Computed values

GGA-PBEsol run on Pd₅Au₂Cu [I4/mmm] finished: density of states within about 0.4 eV of the Fermi energy = 1.100 states/eV per atom
HSE03 run on Ba₂TiSnO₆ [Fm3̄m] finished: computed maximum gap around the Fermi energy = 4.317 eV, computed HOMO-LUMO gap = 4.317 eV
GGA-PBEsol run on Ba3GeO5 [P-43m], Ga substituting for Ge, 1 in 4 finished: cell spin magnetic moment = 1 μ_B, maximum site-projected spin moment = 0.236 μ_B
r²SCAN run on Y₄Se₃O₂ [C2/m], Te-for-Se substitution (Te_{Se}) (6-fold site), site fraction 1/9 finished: density of states within about 0.4 eV of the Fermi energy = 0.323 states/eV per atom